| Crystal | Space group | System | Functional | Remark | Result | experimental value |
|---|---|---|---|---|---|---|
| cinnabar-type mercury selenide | #154 | (10$\bar{1}$0)-oriented surface, Se termination above Hg, from the bulk band edges | r2SCAN+rVV10 | - | ionization potential 5.65 eV | HgSe (F-43m): ionisation energy = 5.8 eV (photoelectric threshold) |
| Ho$_2$In | #194 | (0001)-oriented surface, Ho termination above HoIn | r²SCAN | - | E$_{vac}$ − E$_F$ 2.59 eV | - |
| C16 copper dialuminide | - | single selenium impurity atom | r²SCAN | it replaces Al; with a chemical potential of 0.0 eV for the replaced atom | heat of solution with respect to the pure elemental solute 0.75 eV | - |
| Ba$_3$Si$_4$P$_6$ | #11 | S at the P position, 4f position, fractional coordinates 0.29, 0.0, 0.18 | r2SCAN with HSE06 band edges | - | (0/1+) charge transition level above the VBM 1.07 eV; (0/1+) charge transition level below the CBM 0.01 eV | - |
| tetragonal magnesium fluoride | - | interstitial Mg, Δμ at the growth limit of lowest defect ΔH$_f$ | r2SCAN with HSE06 band edges | further charges may be stable | formation energy at the VBM for charge state +2 -10.76 eV; formation energy at the VBM for charge state +1 -2.37 eV; formation energy at the VBM for charge state 0 5.61 eV | - |
| Sr$_4$Hf$_3$SnO$_{12}$ | #2 | Sr-site vacancy, 2i site at (0.5, 0.03, 0.25), under the growth conditions most favorable for the defect | r2SCAN with HSE06 band edges | further charges may be stable | defect formation energy at mid-gap 0.09 eV | - |
| NbFeB | P-62m | (10-10) surface, ending in B over Nb | r²SCAN | - | E$_{vac}$ − E$_F$ 4.02 eV | - |
| hexagonal lanthanum oxide | - | pair made of Ge at the La position and N at the O position | r²SCAN | - | metastable (3+/4+) charge transition level above the VBM 0.63 eV; metastable (1+/2+) charge transition level above the VBM 1.64 eV; metastable (0/1+) charge transition level above the VBM 0.93 eV; metastable (1-/0) charge transition level above the VBM 3.42 eV | - |